Computed values

Task: estimate the transition-state theory on rev-vdW-DF2//r²SCAN+rVV10 result for tetrakis(dimethylamido)hafnium adsorbed on a full inhibitor layer of acetic acid (bound by AcOH + OH* → C2H3O2* + H2O; 6.7 per nm²) on a-HfO<sub>2</sub> with an OH site density of 6.7 sites/nm² (supercell area 1.19 nm², p<sub>gas</sub> = 10 Pa) (remark: not checked against measurements; one patch of a glass that a learned potential made; with estimated vibrations).
Answer: log10 of the equilibrium fractional coverage by the intact molecule, ignoring reactions (250 °C) -14.2

Task: estimate the harmonic transition-state theory on RPBE//rev-vdW-DF2 result for Al–Cl bond cleavage in Al(acac)Cl* giving Al(acac)* + Cl* on Al<sub>3</sub>Sc(111) with Al/Sc termination (acac: acetylacetonate) (remark: an earlier saddle may be higher).
Answer: log10 of the forward rate constant in s⁻¹ (200 °C) 11.7, log10 of the forward rate constant in s⁻¹ (300 °C) 12.0, log10 of the forward rate constant in s⁻¹ (400 °C) 12.2 and log10 of the backward rate constant in s⁻¹ (300 °C, per site at unit coverages) 10.3

Task: estimate the transition-state theory on r²SCAN+rVV10 result for the reaction Si-O + HCl → Si-Cl + H-O of one molecule with one Si-O bond in amorphous carbon-doped silicon oxide (SiCOH) with a methyl/Si molar ratio of unity (represented by Si<sub>22</sub>C<sub>22</sub>O<sub>33</sub>H<sub>66</sub>) (for one representative 1.63 Å Si–O bond, attacked Si coordinated by 3 O and 1 C, leaving O by 2 Si, Si–O–Si angle 145°) (remark: not checked against measurements; the glass is a bond-switching model; may be several orders of magnitude too high; rough, as the saddle's unstable mode wasn't resolved; no tunnelling or back reaction).
Answer: log10 of the rate constant in s⁻¹ (once the molecule is beside the bond, 25 °C) -19.0 and log10 of the rate per bond in s⁻¹ (in equilibrium with the gas at 1 bar, 25 °C) -19.0

Q: What does a collision-limit estimate on ωB97M(2)//PBE0-D3(BJ) give for the gas-phase reaction [Ga(vinyl)3]2 → 2 Ga(vinyl)3 (remark: not checked against measurements; the dimer is a loose pair; at the collision or kT/h limit)?
A: The log10 of an upper bound on the high-pressure rate constant in s⁻¹ (300 °C) is 13.1.